Simulation summary

Task: estimate the PET-OMat-S (machine-learned potential) result for Ni3Pt5Si4 (I-42m) (I-42m order with 58% unlike pairs).
Answer: E − E(I-42m order, 75% unlike pairs) 22.16 meV/atom